Calculated properties

With DFT (LDA), we obtain for Zr_La (site 1 of 5) in La5YO9 (P3m1, no. 156) (6.67% Zr substitution) (remark: doubtful) a total magnetic moment per cell of 0.312 μ_B and a maximum local spin moment of 0.047 μ_B.